DFT results

## glassy SiO_x at x = 1.75 (Si40O70 structural model), reaction Si-Si + NH3 → Si-NH2 + H-Si of one molecule with one Si-Si bond, typical 2.35 Å Si–Si bond, attacked Si bonded to 3 O and 1 Si, leaving Si to 3 O and 1 Si at angles 102°, 103°, 132° to the bond, in the product
r2SCAN+rVV10 results
remark: the glass is a bond-switching model; other bonds change too
r(Si_attacked···Si_leaving): 3.40 Å
internuclear distance r between the attacked silicon and the nitrogen of the attacking molecule: 1.76 Å
distance d(N–H) between the molecule's N and the H being transferred: 3.48 Å
distance d(Si–H) between the leaving and transferred atoms: 1.48 Å